First-principles data

At the PBEsol on HSE06 geometries level, an O vacancy (charge -2; 5.6 Å into the amorphous Hf0.5Zr0.5O2 from the interface; nearest its centre are Zr at 1.9 Å, Zr at 2.1 Å and O at 2.2 Å) in a stack of a-Hf0.5Zr0.5O2/a-SiO2 stack (remark: atoms' shifts narrowly missed their lab check; one small model of the interface; includes a wider rearrangement of the stack) shows an initial-state Zr 3d binding-energy shift caused by the defect (one atom 1.9 Å from the defect's centre) of -0.95 eV, an initial-state Zr 3d binding-energy shift caused by the defect (one atom 2.1 Å from the defect's centre) of -0.91 eV, an initial-state O 1s binding-energy shift caused by the defect (one atom 2.2 Å from the defect's centre) of -0.25 eV, an initial-state O 1s binding-energy shift caused by the defect (one atom 2.5 Å from the defect's centre) of -0.41 eV, an initial-state Zr 3d binding-energy shift caused by the defect (one atom 2.6 Å from the defect's centre) of -0.69 eV and an initial-state O 1s binding-energy shift caused by the defect (one atom 2.7 Å from the defect's centre, the lower in value of 2 sorts there) of -0.43 eV.
According to PBEsol on HSE06 geometries, interstitial H (charge -1; 4.0 Å into the amorphous ZrO2 from the interface; nearest its centre are H at 0.0 Å, Zr at 2.1 Å and Zr at 2.2 Å) in a stack of amorphous ZrO2 on amorphous Al2O3 (remark: atoms' shifts narrowly missed their lab check; one small model of the interface; includes a wider rearrangement of the stack) has an initial-state Zr 3d binding-energy shift caused by the defect (one atom 2.1 Å from the defect's centre) of -0.06 eV, an initial-state Zr 3d binding-energy shift caused by the defect (one atom 2.2 Å from the defect's centre) of -0.33 eV, an initial-state O 1s binding-energy shift caused by the defect (one atom 2.3 Å from the defect's centre, the lower in value of 2 sorts there) of -0.27 eV, an initial-state O 1s binding-energy shift caused by the defect (one atom 2.3 Å from the defect's centre, the higher in value of 2 sorts there) of 0.12 eV, an initial-state O 1s binding-energy shift caused by the defect (one atom 2.4 Å from the defect's centre) of -0.26 eV and an initial-state O 1s binding-energy shift caused by the defect (one atom 2.5 Å from the defect's centre, the lower in value of 2 sorts there) of -0.13 eV.